Calculated properties

When HfZr3Bi2As2 (space group P3m1) is calculated with r2SCAN, the λ at the reflectance dip is 520 nm and the reflectance R(λ_dip) is 45 %. We ran r2SCAN on Ba₄Ga₅ (space group P6₃/mmc) and found that its average volume per atom is 30 Å^3/atom.